Within LAK on r2SCAN geometries, an In atom (neighbours O at 2.10, 2.12, 2.12, 2.17 and 2.18 Å; nearest metal Ga at 3.26 Å; 2.5 Å from the defect) at interstitial H (charge +1; as a hydroxyl; nearest metals Ga at 2.4 Å, Ga at 2.5 Å, In at 2.5 Å, In at 2.6 Å and Zn at 3.3 Å) in am-InGaZnO4 (remark: such values missed their lab check, which had only other elements; a learned potential made the glass) is found to have a ¹¹⁵In quadrupolar coupling constant C_Q of 262 MHz and an asymmetry parameter of the nuclear quadrupole interaction of 0.07.